Within r2SCAN+rVV10, NbMoSi3C5 [Cm] is found to have a volume per atom of 11.6 A^3/atom.

Within PBEsol, ordered Ta0.5Nb0.5 [Cmmm] is found to have a volume per atom of 17.6 A^3/atom.

Within r2SCAN, CsKAgInCl6 [F-43m] is found to have a volume per atom of 28.5 A^3/atom.

MgY2 [R32] was studied in PBE, where its volume per atom equals 29.9 A^3/atom.

InGa4As3Sb2 [Cm] was studied in PBE, where its volume per atom equals 27.3 A^3/atom.

AuCuAl2 [P21/m] was studied in PBEsol, where its volume per atom equals 15.5 A^3/atom.

CuAl5O8 [Pmna] was studied in MACE-MPA-0 (machine-learned potential), where its volume per atom equals 9.5 A^3/atom.

Within r2SCAN, InGa2Sn3 [I-4m2] is found to have a volume per atom of 24.6 A^3/atom.

NaLiTa2O6 [R3] was studied in PBEsol, where its volume per atom equals 12.0 A^3/atom.

Al6Ga2Te2Se3S3 [P3m1] was studied in PET-OMat-S+D3(BJ) (machine-learned potential), where its volume per atom equals 24.6 A^3/atom.

HfTiN2BrCl [Pm] was studied in optB88-vdW, where its volume per atom equals 18.9 A^3/atom.

Mn2PtNi [Cmmm] was studied in PBEsol, where its volume per atom equals 13.3 A^3/atom.